Calculated properties

orthorhombic calcium hafnium sulfide (Pnma) was studied in r2SCAN, where its formation energy equals -2.04 eV/atom. Within r2SCAN, the (321) surface of α-Ta5Si3 (I4/mcm) is found to have a surface energy of 2.66 J/m2. Within r2SCAN, the orthorhombic NbRhSi(001) surface (Pnma) is found to have a work function of 4.03 eV. tetragonal Ba2HfTiO6 (P4/mmm) was studied in r2SCAN, where its formation energy equals -3.52 eV/atom. Within MS2, monoclinic YTa3O9 (P2_1/m) is found to have a density of 8.03 g/cm³. the rhombohedral PdTiF6(01-12) surface (R-3) was studied in r2SCAN, where its ionization energy equals 8.26 eV. Within r2SCAN, alpha-cobaltous sulfate is found to have a shear modulus of 44 GPa and a Young's modulus of 112 GPa. orthorhombic Mg5Ag (Amm2) was studied in r2SCAN, where its density equals 3.07 g/cm³, its energy above competing phases equals 41 meV/atom, its cohesive energy equals 1.96 eV/atom and its states at Fermi level equals 0.27 per eV per atom.